monoclinic RuCu2O2F4 (C2/m)
functional: HSE06 hybrid DFT
calculated band gap: 1.39 eV

Cs2NiRhS4 (P2/c), -3% uniaxial strain along [010], other dimensions held
functional: HSE12
remark: doubtful
calculated band gap: 0.26 eV

monoclinic PdGeS2Se (C2/m)
functional: DFT-LDA
remark: doubtful: it includes the strain energy of another functional's geometry
energy of formation: -0.38 eV per atom

trigonal Ba2CoZnO2S2 (P3m1), +3.6% biaxial strain in the (0001) plane, other dimensions held
functional: HSEsol
net moment: 0.38 μB per atom

orthorhombic Sn2Cd2S3Se (Pmm2)
functional: TASK
remark: doubtful
mean electron mass: 0.51 electron masses

rhombohedral In4SnSe8 (indium tin selenide) (R3m)
functional: r2SCAN meta-GGA
volume: 27.4 Å³ per atom

HfPtO4 (Cmmm), started as P2/m
functional: DFT-LDA
remark: doubtful: it includes the strain energy of another functional's geometry
energy of formation: -2.32 eV per atom

monoclinic Fe2Hf3Si4 (iron hafnium silicide) (C2/m)
functional: OFR2
calculated band gap: 0.00 eV

rhombohedral FrK2Au3Sb2 (francium potassium gold antimonide) (R-3m)
functional: PET-MAD-S 1.6 (machine-learned potential)
remark: without LO-TO splitting
top optical phonon: 185 cm⁻¹

rhombohedral Ga2B2P3Sb (R3m), +4.5% biaxial strain in the (0001) plane
functional: HSE06 hybrid DFT
calculated smallest direct gap: 0.827 eV
hole mass (harmonic mean over directions): 0.223 m_e
energy relative to the unstrained cell: 48.48 meV/atom
mean in-plane stress, positive in tension: 9.079 GPa

D03 Fe3Ge, no spin
functional: mBEEF
calculated smallest direct gap: 0.561 eV

tetragonal Zr2RuGe2 (zirconium ruthenium germanide) (P4/mbm), +1% uniaxial strain along [110], other dimensions held
functional: r2SCAN+SOC
density of states within about 0.2 eV of the Fermi level: 0.315 states/eV per atom
energy relative to the unstrained cell: 1.682 meV/atom
uniaxial stress, positive in tension: 3.064 GPa

InB3N4 (Amm2), +1.5% biaxial strain in the (010) plane
functional: mTASK
calculated smallest direct gap: 1.738 eV

orthorhombic AgSn intermetallic (Cmmm)
functional: DFT (PBEsol)
reflectance at 589 nm: 78.48 %
refractive index at 589 nm: 1.407
refractive index at 193 nm: 0.706
extinction coefficient at 193 nm: 1.598

Np (Im-3m)
functional: DFT (PBEsol)
calculated band gap: 0.00 eV
experimental value: Np (Pnma): band gap = 0 eV (a metal, no gap)

hexagonal TaNbC2 (tantalum niobium carbide) (P-6m2)
functional: SCAN
remark: doubtful
mean Fermi velocity: 4.781 10⁵ m/s

tetragonal zirconium germanate (P4/nbm), +2% biaxial strain in the (001) plane, other dimensions held
functional: evGW0@r2SCAN
calculated band gap: 5.41 eV

tetragonal Ti4NbMoNi2 intermetallic (P4/mmm)
functional: r2SCAN meta-GGA
density of states within about 0.2 eV of the Fermi level: 0.956 states/eV per atom
shear modulus (Hill average): 49.95 GPa
Young's modulus (Hill average): 135.7 GPa
elastic constant C11: 248.0 GPa
elastic constant C12: 131.7 GPa
elastic constant C13: 109.1 GPa

trigonal Mo2IrO6 (molybdenum iridium oxide) (P-3m1)
functional: SevenNet-l3i5 (machine-learned potential)
remark: not the ground state; doubtful: it relaxed to a cell whose proportions differ from the given one's by over 8%
shear modulus (Hill average): 69.89 GPa
Young's modulus (Hill average): 194.5 GPa
elastic constant C11: 443.2 GPa
elastic constant C12: 286.5 GPa
elastic constant C13: 251.3 GPa
elastic constant C33: 305.1 GPa

rhombohedral MnFeCo4Ga2 intermetallic (R3m)
functional: r2SCAN meta-GGA
density of states within about 0.4 eV of the Fermi level: 0.628 states/eV per atom
spin polarisation near the Fermi level: -18.94 %
largest spin moment on one atom: 3.224 μB

monoclinic In3AlP3Sb (Pm)
functional: r2SCAN meta-GGA
lattice constant a: 7.287 Å
lattice constant b: 4.200 Å
lattice constant c: 7.335 Å
density: 4.594 g/cm³
mean distance to the nearest neighbour: 2.510 Å
β of the conventional cell: 109.3 °

tetragonal Sn2GeSi (I-42d)
functional: DFT-LDA
volume: 27.4 Å³ per atom

hexagonal Au9InSn2 intermetallic (P-6m2), -1.5% biaxial strain in the (0001) plane
functional: r2SCAN meta-GGA
remark: doubtful
energy relative to the unstrained cell: 2.215 meV/atom

tetragonal HfZrCo2Ni2Zn2 (P-4m2)
functional: TM
calculated band gap: 0.00 eV